DFT results

crystal & space group & system & method & remark & result \\
\hline
AlGeP & P3m1 & oxygen-on-phosphorus substitution, crystallographic site 1c: x/a = 2/3, y/b = 1/3, z/c = 0.41 & HSE & - & transition level above valence band (0/-1) 0.45 eV; transition level below conduction band (0/-1) 0.84 eV \\
BaCuO2(O2) & P-1 & at 300 K & r²SCAN & - & frequency below which heat is carried in 100 nm grains (90%) 128 cm-1 \\
Pt$_2$Ag$_3$Au$_2$ & C2/m & Au-197 Moessbauer spectrometry & r²SCAN & - & quadrupole splitting (Au) -0.65 mm/s; field gradient Vzz (Au) -5.91 ×10²¹ V/m²; field gradient's asymmetry (Au) 0.45 \\
ThNBr & P4/nmm & niobium-on-thorium substitution, at the allowed chemical potentials that minimize its formation energy & r2SCAN+rVV10 with HSE06 band edges & - & formation energy with Fermi level in mid gap 1.21 eV \\
barytocalcite BaCa(CO$_3$)$_2$ & - & T = 300 K & r²SCAN & - & lattice thermal conductivity 1.5 W/(m K); isotopically pure lattice thermal conductivity 1.5 W/(m K); lattice thermal conductivity in 100 nm grains 1.3 W/(m K); lattice thermal diffusivity 0.74 mm²/s; heat capacity weighted anharmonic linewidth percent of frequency 3.9 \\
SrZrSe$_3$ & Pnma & - & HSE06+SOC & - & undoped conductivity over relaxation time (a, 300 K) 2e-06 ×10¹⁸ per Ω m s; undoped conductivity over relaxation time (b, 300 K) 2.5e-06 ×10¹⁸ per Ω m s \\
AlP$_{0.375}$Sb$_{0.625}$/GaP$_{0.3125}$Sb$_{0.6875}$ heterojunction on a (110) InP substrate & - & - & HSE06+SOC & - & electron barrier from the first layer into the second 0.020 eV \\
C$_7$H$_8$AuBrN$_2$ & P$\bar{1}$ & - & r2SCAN+rVV10 & - & field gradient Vzz (Au) -61.3 ×10²¹ V/m²; field gradient's asymmetry (Au) 0.13; quadrupole coupling size (Au) 811 MHz; highest NQR line (Au) 407 MHz \\
Y$_2$Cu$_3$Au & Fmmm & Au-197 Moessbauer spectrometry & r²SCAN & - & quadrupole splitting (Au) 3.50 mm/s; field gradient Vzz (Au) 32.9 ×10²¹ V/m²; field gradient's asymmetry (Au) 0.05 \\
tetragonal CoPt(100) grown on hexagonal boron nitride (0001) & - & - & r2SCAN+rVV10 & this method failed a lab check: work of separation & work of separation 0.58 J/m² \\
Mg$_6$Ir$_2$Pd & P$\bar{3}$m1 & neutral magnesium vacancy, 2d site at (1/3, 2/3, 0.43), Mg-rich limit & r²SCAN & - & unrelaxed formation energy 1.97 eV \\
Co$_2$Rh$_5$Ir$_3$ & C2/m & - & r2SCAN+SOC & - & orbital moments (spins along [0.70 0 1], Co) 0.096 μB \\
diamond cubic Si & Fd-3m & Y on Si's site & DD-RSH-CAM & - & transition level above valence band (+1/0) 0.34 eV; transition level below conduction band (+1/0) 0.75 eV; transition level above valence band (0/-1) 0.51 eV; transition level below conduction band (0/-1) 0.58 eV \\
aluminum(111)–monolayer bismuth selenide interface & - & - & r2SCAN+rVV10 with HSE06 band edges & this method failed a lab check: a barrier's change between two contacts, against spectra & electron barrier -0.976 eV; hole barrier 1.748 eV \\
La$_2$MgRhO$_6$ & P2$_1$/c & - & r2SCAN shifted to the HSE06 gap & - & refractive index at 589 nm 0.85 \\
Sm$_3$CoAlS$_7$ & P6$_3$ & - & r2SCAN shifted to the HSE06 gap & 4f levels left out & onset of direct absorption at 10 per μm 3.46 eV \\